Within HSE06 on r2SCAN+rVV10 geometries, Ce-doped polar orthorhombic Hf0.5Zr0.5O2 (Pca2₁) with Ce on 6.25% of cation sites ((001) film at -1% biaxial strain, one quasi-random Hf15Zr15Ce2O64 cell, uniform polarization reversal with oxygen crossing the cation planes, through Pbcm) (remark: not checked against measurements) is found to have a ferroelectric switching barrier of 171.5 meV per formula unit.
Within LDA, polar orthorhombic (Pca21) Hf0.5Zr0.5O2 with Y on 6.25% of the cation sites and compensating vacancies on 1.56% of the O sites ((111) film at +3% biaxial strain, one quasi-random Hf15Zr15Y2O63 cell, uniform polarization reversal with oxygen crossing the cation planes, through Pbcm) (remark: not checked against measurements) is found to have a ferroelectric switching barrier of 170.6 meV per formula unit, an energy of the polarization-reversed state with respect to the starting state, for a fixed dopant arrangement of -6.6 meV per formula unit and a Psp (half the switching charge along c) of 73.2 μC/cm².
Within r2SCAN, Ge-doped polar orthorhombic Hf0.5Zr0.5O2 (Pca2₁) with Ge on 6.25% of cation sites ((001) film at -3% biaxial strain, one quasi-random Hf15Zr15Ge2O64 cell, uniform polarization reversal with the polar and spacer layers swapping roles) (remark: not checked against measurements) is found to have a ferroelectric switching barrier of 62.0 meV per formula unit, an energy of the polarization-reversed state with respect to the starting state, for a fixed dopant arrangement of 2.0 meV per formula unit and a Psp (half the switching charge along c) of 55.5 μC/cm².
w-AlN ((0001) film at 0% biaxial strain, uniform polarization reversal through the layered hexagonal structure) was studied in PBEsol (remark: not checked against measurements), where its ferroelectric switching barrier equals 397.0 meV per formula unit.
Within LDA, Gd- and Nb-codoped o-HfO2 (Pca2₁), Gd at 12.5% and Nb at 12.5% of the cation sublattice (stress-free, one quasi-random Hf24Gd4Nb4O64 cell, lowest unconstrained path found for polarization reversal in 32 formula units) (remark: not checked against measurements) is found to have a ferroelectric switching barrier of 30.0 meV per formula unit.
Al-substituted polar orthorhombic HfO2 with Al on 6.25% of cation sites and 1.56% of the O sites vacant to compensate it ((001) film at +1% biaxial strain, one quasi-random Hf30Al2O63 cell, lowest unconstrained path found for polarization reversal in 32 formula units) was studied in LDA (remark: not checked against measurements), where its ferroelectric switching barrier equals 42.7 meV per formula unit.
Within r2SCAN+rVV10, Y- and Nb-codoped o-Hf0.5Zr0.5O2 (Pca2₁), Y at 12.5% and Nb at 12.5% of the cation sublattice (stress-free, one quasi-random Hf12Zr12Y4Nb4O64 cell, uniform polarization reversal through the tetragonal structure) (remark: not checked against measurements) is found to have a ferroelectric switching barrier of 33.9 meV per formula unit, an energy of the polarization-reversed state with respect to the starting state, for a fixed dopant arrangement of -4.0 meV per formula unit and a Psp (half the switching charge along c) of 53.0 μC/cm².
Within PBEsol, Al-doped wurtzite Ga0.75Sc0.25N with Al on 33.3% of cation sites (stress-free, one quasi-random Ga20Al16Sc12N48 cell, lowest unconstrained path found for polarization reversal in 48 formula units) (remark: not checked against measurements) is found to have a ferroelectric switching barrier of 80.7 meV per formula unit.